Simulation summary

Compound; Space group; Theory; Result
monoclinic Bi₅Ga₂O₁₂; C2/m; r²SCAN; "per-atom electron population of the occupied Bi(6s) states 1.6; occupied Bi 6s band centre relative to EF -8.56 eV; per-atom electron population of the occupied Bi(6p) states 1.2; occupied Bi 6p band centre relative to EF -4.11 eV; per-atom electron population of the occupied Ga(4s) states 0.5; occupied Ga 4s band centre relative to EF -5.95 eV"
monoclinic Ba₂AlAmO₅; P2₁; r²SCAN; "per-atom electron population of the occupied Am(5f) states 6.3; VBM-referenced center of mass of the occupied Am 5f partial DOS -0.74 eV; per-atom electron population of the occupied O(2p) states 5.1; VBM-referenced center of mass of the occupied O 2p partial DOS -4.02 eV"
YAu4; I4/m; r²SCAN; "Y 4d partial density of states at the Fermi level per eV per Y atom 0.60; Au 5d partial density of states at the Fermi level per eV per Au atom 0.051"
In2SnBi; Pmmn; r²SCAN+rVV10; DOS at EF with SOC 0.44 per eV per atom
orthorhombic BaAg₃F₆; Cmmm; r²SCAN; ρ 5.27 g/cm^3
monoclinic Sc₅HfN₄; C2/m; r²SCAN; "average net Bader charge per Hf atom 2.10 e; average net Bader charge per N atom -2.02 e"
tetragonal PbCd₄O₅; I4/m; r²SCAN shifted to the HSE06 gap; "calculated absorption onset energy minus bandgap 1.17 eV; direct absorption edge (α = 10 μm⁻¹) 2.67 eV; direct contribution to the absorption coefficient at 589 nm 0.00 per μm; photovoltaic efficiency limit of a 0.5 μm film from direct optical transitions 4.6 %"
monoclinic C₂H₂CdClN₃; C2/c; r²SCAN+rVV10; "E above hull 197 meV per atom; crystal binding energy relative to isolated atoms 4.33 eV per atom; ρ 3.10 g/cm^3"
rhombohedral SrSnF₆; R3̄m; r²SCAN + SOC; "VB spin splitting 0.00 meV; coefficient α of the SOC-induced valence-band spin splitting 0.00 eV Å; spin-splitting energy ΔE (CB) 0.00 meV; SOC-induced spin-splitting parameter α (conduction band) 0.00 eV Å"
hexagonal Rb₂LaF₆; P6̄2m; r²SCAN; "ħω_p (intraband, unscreened) 0.65 eV; lowest bare plasma energy over all polarisations 0.44 eV; energy of the lowest-lying plasmon 1.14 eV; transparency window width above the plasmon energy 9.05 eV; percentage of solar radiation absorbed by an opaque slab 90 %; visible transmittance T_vis at a film thickness of 10 nm 99 %"
monoclinic C₁₀H₆Cl₄CuI₂N₂; C2/m; r²SCAN+rVV10; "E above hull 292 meV per atom; crystal binding energy relative to isolated atoms 4.59 eV per atom; ρ 2.61 g/cm^3; formation energy E_f calculated with spin–orbit coupling (SOC) -0.069 eV per atom"
orthorhombic ScTeBr; Pmmn; r²SCAN+rVV10; "per-atom electron population of the occupied Sc(3d) states 1.6; per-atom electron population of the occupied Te(5s) states 1.8; VBM-referenced center of mass of the occupied Te 5s partial DOS -10.90 eV; per-atom electron population of the occupied Te(5p) states 4.6; VBM-referenced center of mass of the occupied Te 5p partial DOS -2.41 eV; per-atom electron population of the occupied Br(4p) states 5.4"
monoclinic Hg₂Sb₃Cl; C2/c; r²SCAN+rVV10; "average net Bader charge per Hg atom 0.09 e; average net Bader charge per Sb atom 0.17 e; average net Bader charge per Cl atom -0.68 e"
tetragonal MoZn₅Al₈; I4̄m2; r²SCAN; "real permittivity ε′ at 633 nm 3.9; optical dielectric constant (imaginary part, 633 nm) 39"
tetragonal Pd₆CuAl; P4/mmm; r²SCAN; "Pd 4d partial density of states at the Fermi level per eV per Pd atom 1.00; Cu 3d partial density of states at the Fermi level per eV per Cu atom 0.24; Al 3p partial density of states at the Fermi level per eV per Al atom 0.18"
monoclinic Li₂YInS₄; P2/m; r²SCAN; formation enthalpy -1.59 eV per atom